Compound	Space group	System	measured	Method	Remark	Result
orthorhombic Cs3Na6SbAs2O12	I222, orthorhombic	+4.5% shear, axes [010] and [001]	-	r2SCAN	doubtful	hole conductivity effective mass (directional harmonic mean) 2.337 mₑ
AgGaS2	R-3m	+0.75% shear strain between [11-20] and [1-100]	-	HISS	doubtful	hole conductivity effective mass (directional harmonic mean) 0.546 mₑ
orthorhombic PbHg4S2Se3	Imm2, orthorhombic	-	-	r2SCAN	doubtful: the gap is so narrow that the bands may be inverted	hole conductivity effective mass (directional harmonic mean) 0.128 mₑ
rhombohedral CsICl6	R-3, rhombohedral	-3% biaxial strain parallel to (0001)	-	PBEsol	-	hole conductivity effective mass (directional harmonic mean) 3.419 mₑ; 50th-percentile optical transition energy 4.350 eV; strain-induced change in total energy 6.301 meV per atom; avg. in-plane stress (+ = tension) -0.821 GPa
rhombohedral KTlI2	R-3m, rhombohedral	at 2 gigapascals	-	vdW-DF-cx	-	hole conductivity effective mass (directional harmonic mean) 0.720 mₑ
hexagonal InGaS3	P61, hexagonal	-	-	WC	-	hole conductivity effective mass (directional harmonic mean) 6.636 mₑ
tetragonal Li5PSe	P4/mmm, tetragonal	-	-	WC	doubtful	hole conductivity effective mass (directional harmonic mean) 0.454 mₑ
monoclinic LiLu2NbO6	P21/c, monoclinic	in the LiLa2NbO6 lattice	-	r2SCAN+D3(BJ)	doubtful	hole conductivity effective mass (directional harmonic mean) 3.303 mₑ
monoclinic SrTiN2O8	C2/c, monoclinic	-2.4% biaxial strain parallel to (100)	-	r2SCAN	-	hole conductivity effective mass (directional harmonic mean) 1.554 mₑ; strain-induced change in total energy 8.360 meV per atom; avg. in-plane stress (+ = tension) -4.505 GPa
monoclinic Ga7N2P2As3	Cm, monoclinic	-	-	r2SCAN	-	hole conductivity effective mass (directional harmonic mean) 0.161 mₑ
cubic AgBC4As4	P-43m, cubic	-	-	r2SCAN	-	hole conductivity effective mass (directional harmonic mean) 2.140 mₑ; 50th-percentile optical transition energy 4.072 eV
Pb2SSe	-	sheet, -1.6% biaxial strain in its plane	-	PBEsol	doubtful	hole conductivity effective mass (directional harmonic mean) 0.137 mₑ
rhombohedral NaBrF6	R-3m, rhombohedral	-	-	HSE06	doubtful	hole conductivity effective mass (directional harmonic mean) 3.982 mₑ
orthorhombic C5H12Cl2N2Pd	P212121, orthorhombic	at 1.5 gigapascals	-	HSE06	doubtful	hole conductivity effective mass (directional harmonic mean) 3.976 mₑ
monoclinic Ca2LaScCu2Se6	Pm, monoclinic	-	-	PBEsol	doubtful	hole conductivity effective mass (directional harmonic mean) 0.773 mₑ
trigonal calcium astatide (CaAt2)	P-3m1, trigonal	+2% biaxial strain parallel to (0001)	-	PBEsol	-	hole conductivity effective mass (directional harmonic mean) 0.566 mₑ
rhombohedral Ge3Si3C8	R3m, rhombohedral	-	-	PBEsol	-	hole conductivity effective mass (directional harmonic mean) 0.529 mₑ
monoclinic C10H8N2S2	P21/c, monoclinic	at 1.5 gigapascals	-	r2SCAN+D3(BJ)	doubtful: the cell isn't fully relaxed	hole conductivity effective mass (directional harmonic mean) 1.099 mₑ
Pb4MgS2Se3	R-3m	-	-	r2SCAN	-	hole conductivity effective mass (directional harmonic mean) 0.169 mₑ; Voigt–Reuss–Hill shear modulus 29.33 GPa; VRH-averaged elastic modulus E 75.03 GPa; C11 89.20 GPa; C12 36.62 GPa
triclinic C10H10Cl2HgN6O2	P-1, triclinic	-	-	r2SCAN+rVV10	doubtful	hole conductivity effective mass (directional harmonic mean) 1.728 mₑ
PF3	Ama2	at 8 GPa	-	SG4	doubtful	hole conductivity effective mass (directional harmonic mean) 5.396 mₑ
21R-silicon carbide	R3m, rhombohedral	at 2 gigapascals	SiC (α, hexagonal, P63mc) at ambient pressure: hole mass = 1 m_e	PBEsol	-	hole conductivity effective mass (directional harmonic mean) 0.627 mₑ
monoclinic CuAgMgSiSe2Te2	C2, monoclinic	-	-	PBEsol	-	hole conductivity effective mass (directional harmonic mean) 0.224 mₑ
triclinic Cu2HgSiS2TeSe	P1, triclinic	-4.5% biaxial strain parallel to (001)	-	optPBE-vdW	-	hole conductivity effective mass (directional harmonic mean) 0.633 mₑ
trigonal HfSn4S7Se3	P3m1, trigonal	-	-	SOGGA	-	hole conductivity effective mass (directional harmonic mean) 0.326 mₑ
triclinic C4H5BrN2O	P-1, triclinic	-	-	LDA	-	hole conductivity effective mass (directional harmonic mean) 3.138 mₑ
Li10SiP2S12	P42mc	-	-	r2SCAN	-	hole conductivity effective mass (directional harmonic mean) 2.702 mₑ
triclinic Cu3AgGe2S4Se2	P1, triclinic	-	-	r2SCAN	-	hole conductivity effective mass (directional harmonic mean) 0.288 mₑ
rhombohedral GaAl4PAs4	R3m, rhombohedral	in the InAl4PAs4 lattice	-	SCAN	-	hole conductivity effective mass (directional harmonic mean) 0.226 mₑ
orthorhombic C4H12Si	Pnma, orthorhombic	at 2 gigapascals	-	r2SCAN+D3(BJ)	-	hole conductivity effective mass (directional harmonic mean) 1.603 mₑ
monoclinic C5H8N4O4	Cc, monoclinic	-	-	optB88-vdW	-	hole conductivity effective mass (directional harmonic mean) 3.537 mₑ
tetragonal Sc2MoO6	I-42m, tetragonal	-	-	r2SCAN	-	hole conductivity effective mass (directional harmonic mean) 1.891 mₑ